DFT results

formula	symmetry	system	theory	remark	result
Sc4BiS2	Pnma	-	r2SCAN	the magnetic order is undecided	maximum local magnetic moment 0.09 μB; saturation magnetic polarisation J_s 0.04 T; abs((N_↑ − N_↓)/(N_↑ + N_↓)) at E_F 21 %
KCuSe4	P212121	-	r2SCAN+rVV10	-	B_0 23 GPa
Ag8Hg8NiSb7Se16	P1	-	r2SCAN+rVV10	-	formation energy from the elements -0.14 eV per atom
ZnGeTeO6	P312	(0001) surface	r2SCAN	may be polar	specific surface energy 1.84 J/m2